Simulation summary

HSE06+D3(BJ) run on HfZr3S2Se4Te2 (#8) finished: enthalpy of mixing ΔH_mix from the Pm end members Zr2SSe2Te and Hf2SSe2Te = 1.451 meV atom⁻¹
PET-OMat-S (machine-learned potential) run on HfZrSSe2Te (#1) (remark: doubtful: it includes the strain energy of another functional's geometry) finished: enthalpy of mixing ΔH_mix from the Pm end members Zr2SSe2Te and Hf2SSe2Te = -0.089 meV atom⁻¹